* Cs₄RbK₃H₈ (space group R3̄m): r2SCAN+rVV10 electron eff. mass (ab plane) 0.47 m0, electron effective mass along c 0.68 m0
* silicon phosphide (space group C2/m): r2SCAN+rVV10 electron effective mass at 17° from c* 0.33 m0, electron m* (∥ b) 0.44 m0, m_e* (17° from [100]) 1.5 m0